formula, case, measured, functional, remark, result
hexagonal BaAgSb(0001) covered by rhombohedral YOF(0001), -, -, r²SCAN+rVV10, -, work of interfacial separation 0.27 J m-2; shortest interatomic distance across the interface 2.86 Å; interface dipole 0.15 eV
AuSn/GaAs(110) interface, -, -, r2SCAN meta-GGA, -, interface energy 0.69 J m-2
amorphous ZrO2/Cd3Ta interface, -, -, r²SCAN with HSE06 band edges, a learned potential made the glass; doubtful, p-type SBH 4.041 eV
"junction between β-AlxIn1−xGaO3 (x = 0.5) and β-Ga2O3, coherently strained to (010)-oriented β-Ga2O3", -, -, a dielectric-dependent hybrid+SOC, -, conduction band offset (β-Ga2O3 relative to β-Al0.5In0.5GaO3) 0.108 eV; theoretical bandgap of β-Al0.5In0.5GaO3 4.691 eV; theoretical bandgap of β-Ga2O3 5.041 eV
cubic HfO2(111) covered by monoclinic Nb6C5(11-1), -, -, r²SCAN+rVV10, this method failed a lab check: work of separation, work of interfacial separation 1.87 J m-2
GaN covered by amorphous Y0.8Hf0.2O0.97N0.42, -, -, r²SCAN with hybrid band edges, a learned potential made the glass, valence band offset (GaN relative to Y0.8Hf0.2O0.97N0.42) -0.298 eV
HfSSe/WSTe bilayer, -, -, HSE06 with r²SCAN's spin-orbit shift, "unreliable, as it has next to no gap", theoretical bandgap of WSTe 1.649 eV; theoretical bandgap of HfSSe 1.411 eV
TaGe2/CdS(000-1) interface, -, -, r²SCAN with HSE06 band edges, this method failed a lab check: a barrier's change between two contacts on one III–V crystal; this method failed a lab check: a barrier's change between two nitrides or other such compounds on Si or Ge, n-type SBH 0.12 eV; p-type SBH 2.04 eV
Cr(110) on Ga2O3(11−20) (corundum structure), -, -, r²SCAN+rVV10, this method failed a lab check: a work of adhesion's change between two substrates, work of separation (WoS) 2.80 J m-2; metal–substrate work of adhesion W_a (not exceeding 2σ_metal) 2.80 J m-2; contact angle 96 degrees
Nb3Pb/AlGaN2(10-10) interface, -, -, r²SCAN with HSE06 band edges, this method failed its lab check, n-type SBH 1.85 eV; p-type SBH 2.34 eV
film of orthorhombic CsS(011) on tetragonal Zr3GeO8(101), -, -, r²SCAN+rVV10 with HSE06 band edges, -, valence band offset (CsS relative to Zr3GeO8) 2.07 eV; conduction band offset (CsS relative to Zr3GeO8) -0.94 eV
cubic YNiBi(100) covered by cubic ScAl3(100), -, -, r²SCAN+rVV10, this method failed a lab check: work of separation, work of interfacial separation 2.39 J m-2
ZrRu2 on c-BN(001), -, -, r²SCAN with HSE06 band edges, this method failed its lab check, n-type SBH 2.66 eV; p-type SBH 3.12 eV
monoclinic HfSe3(101) covered by tetragonal Cu2CdSiTe4(103), -, -, r²SCAN+rVV10, -, work of interfacial separation 0.31 J m-2; shortest interatomic distance across the interface 2.34 Å; interface dipole -0.23 eV
Sb2Te2Se/PtSTe bilayer, -, -, HSE06 with r²SCAN's spin-orbit shift, -, theoretical bandgap of PtSTe 1.230 eV; theoretical bandgap of Sb2Te2Se 0.762 eV
Fd-3m Si(100) on P42/nmc HfO2(001), -, "the interface of Si with HfO2: valence band offset = 2.5 eV (Si's edge is the higher, film, internal photoemission), conduction band offset = 1.5 eV (HfO2's edge is the higher, film, XPS)", r²SCAN+rVV10 with HSE06 band edges, -, valence band offset (Si relative to HfO2) 4.28 eV; conduction band offset (Si relative to HfO2) -0.91 eV
Bi(0001) on Ni2B(112) (CuAl2 structure), -, -, r²SCAN+rVV10, -, work of separation (WoS) 1.67 J m-2; metal–substrate work of adhesion W_a (not exceeding 2σ_metal) 0.62 J m-2; contact angle 0 degrees; equilibrium interfacial distance d_0 1.32 Å
Au(111) on TiC(110) (rock salt structure), -, -, r²SCAN+rVV10, -, equilibrium interfacial distance d_0 2.20 Å
P6/mmm NbB2(10-11) on P63/mcm Ti5Si3(10-10), -, -, r²SCAN+rVV10, -, work of interfacial separation 4.25 J m-2; shortest interatomic distance across the interface 2.13 Å; contact potential difference Φ(NbB2) − Φ(Ti5Si3) 0.71 eV
tetragonal CdSiAs2(110) covered by tetragonal InGaP2(100) [zincblende (110)], -, -, r²SCAN+rVV10, -, work of separation (WoS) 1.69 J m-2; shortest interatomic distance across the interface 2.28 Å; interface dipole 0.26 eV
P42/mnm MoO2(100) on P21/c TaON(100), -, -, r²SCAN+rVV10 with HSE06 band edges, this method failed a lab check: a barrier's change between two metals on one substrate, n-type SBH 1.13 eV; p-type SBH 1.95 eV
Se substituting for Ge or Si at the Ge/Si(110) heterointerface, at a coverage of 0.8 × 10¹⁴ atoms cm⁻², -, r2SCAN meta-GGA, -, interface segregation energy E_seg with respect to bulk Si -0.11 eV; interface segregation energy E_seg with respect to bulk Ge 0.06 eV
rhombohedral KNdTe2(10-14) covered by cubic SiGe(110), -, -, r²SCAN+rVV10, -, work of interfacial separation 0.66 J m-2; shortest interatomic distance across the interface 2.64 Å; interface dipole 0.92 eV
R-3m HgIn(11-20) on P-3m1 CaI2(0001), -, -, r²SCAN+rVV10, this method failed a lab check: work of separation, work of interfacial separation 0.22 J m-2